Calculated properties

- atomic Cl adsorbed on Si-terminated tetragonal MoSi2(112) precovered with 4.8 Cl per nm², 1.24 nm² of surface per periodic cell: rev-vdW-DF2 (remark: the surface itself rearranges; the layer rearranges into a higher form than its reference, and a lower one may exist) minimum adsorbate–surface Cl–Si distance 2.09 Å
- single Cl atom adsorbed on Si-terminated C54 TiSi₂(111) at a precoverage of 17.6 Si nm⁻², 1.36 nm² of surface per periodic cell: rev-vdW-DF2 (remark: the surface itself rearranges; the layer rearranges into a lower form than its reference; the layer has a lower arrangement that the search missed; the search may have missed a lower arrangement of the layer) minimum adsorbate–surface Cl–Si distance 2.10 Å
- Cl atom adsorbed on the Co/Si-terminated (100) surface of CoSi: rev-vdW-DF2 minimum adsorbate–surface Cl–Si distance 2.25 Å, minimum adsorbate–surface Cl–Co distance 2.38 Å
- atomic Cl adsorbed on Si(100)-(2×1), with one Cl on each dimer atom, adsorbate loading of 0.85 per nm²: r²SCAN+rVV10 (remark: a bond of the surface opens) shortest Cl-Si bond length between adsorbate and surface 2.06 Å
- atomic Cl adsorbed on Ni/Si-terminated NiSi(111) precovered with 1.9 (Cp) per nm², 1.54 nm² of surface per periodic cell: rev-vdW-DF2 minimum adsorbate–surface Cl–Si distance 2.13 Å